DFT results

PBE+U gives cubic strontium titanate (+0.8% uniaxial strain along [111]) a lowest optical phonon frequency at Γ (imaginary shown as negative) of 101.7 cm-1.